First-principles data

crystal & space group & method & number of electrons in occupied 2p states per O atom & mean energy of the filled oxygen 2p states measured from the valence band edge [eV] \\
\hline
MgRuSbO6 & P42nm & DFT (r2SCAN) & 5.0 & -3.11 \\